First-principles data

PET-OMat-S (machine-learned potential) run on ZrTiGe (P4/nmm) finished: bulk modulus = 124 GPa
r2SCAN run on orthorhombic NbTiAl (#74) finished: energy of formation = -0.2 eV/atom